Computed values

According to DFT-PBEsol, Mg2CuGaSe4 (I-42m) has a hole mass (harmonic mean over directions) of 0.423 m_e, a shear modulus (Hill average) of 19.79 GPa, a Young's modulus (Hill average) of 53.25 GPa, an elastic constant C11 of 72.10 GPa and an elastic constant C12 of 50.07 GPa.
At the DFT (LDA) level, NbV2Al3 (C2/m) (remark: doubtful: it includes the strain energy of another functional's geometry) shows an energy of mixing from VAl and NbAl in the Cmmm structure of 8.414 meV/atom.
At the r2SCAN+D3(BJ)-ATM level, Ti3AuN (Pm-3m) ((001) biaxial strain, ε∥ = +3%, ε⊥ = 0) shows a density of states within about 0.2 eV of the Fermi level of 0.626 states/eV per atom, a spin polarisation near the Fermi level of 47.82 %, a largest spin moment on one atom of 0.322 μB, an energy relative to the unstrained cell of 29.88 meV/atom and a mean in-plane stress, positive in tension of 11.22 GPa.
According to DFT (r2SCAN), Mo3WIr2Ni2 (Fmm2) has a formation energy of -0.1 eV per atom.